[HSE06+D3] SbPoI (R3m): average volume per atom = 35.0 Å3/atom
[PBEsol] Ti₇C (P3m1): average volume per atom = 15.4 Å3/atom